formula	symmetry	system	functional	remark	result
hexagonal Ti3IrCuIn3	#174	-	DFT-PBEsol	-	electronic density of states near the Fermi level (within about 0.2 eV) 0.802 states/eV per atom; VRH shear modulus G 66.93 GPa; Young's modulus E in the Hill approximation 170.2 GPa; elastic constant C11 205.9 GPa; elastic constant C12 80.58 GPa; elastic constant C13 88.32 GPa
tetragonal C2HgN2	#122	at 1.5 GPa	r2SCAN+rVV10	-	calculated band-gap energy 4.8 eV
tetragonal ordered Sr0.8Ca0.2S	#139	-	WC	doubtful: it includes the strain energy of another functional's geometry	formation energy from the elements -2.2 eV per atom
monoclinic Zn2CoNi	#12	-	DFT-PBEsol	-	bulk modulus 164 GPa
Ti4TaV3Mn2	Amm2	+2% uniaxial strain along [100]	DFT-r2SCAN	-	volume 15 Å3/atom
L12 VPd3	-	+2.25% uniaxial strain along [111], other dimensions held	HISS	not the ground state; doubtful	E_strain 5.637 meV/atom; uniaxial tensile stress (negative in compression) 5.005 GPa
orthorhombic YRuIr	#74	+1.5% biaxial strain in the (001) plane	DFT-r2SCAN	-	lowest optical-branch frequency at the BZ center (negative for an imaginary mode) 36.14 cm^-1
InC3O6H3	R3m	-	DFT-r2SCAN	without LO-TO splitting	top zone-centre optical mode 3114 cm^-1
tetragonal ordered BaHf0.5Zr0.5O3	#123	-2.4% biaxial strain in the (001) plane	PET-OMat-S (machine-learned potential)	-	volume 15 Å3/atom
tetragonal Ga2Te5 (digallium pentatelluride)	#87	-2.4% uniaxial strain along [001]	PET-OMAD-S (machine-learned potential)	-	volume 29 Å3/atom
rhombohedral B4PAsSb2	#160	+0.5% uniaxial strain along [11-20]	DFT-PBEsol	-	E_strain 0.293 meV/atom; uniaxial tensile stress (negative in compression) 1.236 GPa
rhombohedral LiFeO3	#148	-	mBJ	-	largest local magnetic moment (spin contribution) 2.374 μ_B